When free carriers (electrons) in Sb₂AsS₂ (#12) is calculated with r2SCAN + SOC (remark: The undoped crystal's own electrons and holes change the coefficient by 10 μV/K or more up to 10¹⁸ per cm³ at 600 K and up to 10¹⁹ at 900 K, and the second set's often at heavier doping and lower temperature too. Those values hang on the gap, and on giving electrons and holes the same relaxation time. r2SCAN usually makes a gap too narrow. HSE06 gives these bands a gap of 0.59 eV), the highest power factor over relaxation time (300 K) is 10 ×10¹⁰ W/(m K² s), the highest power factor over relaxation time (600 K) is 31 ×10¹⁰ W/(m K² s) and the highest power factor over relaxation time (900 K) is 54 ×10¹⁰ W/(m K² s).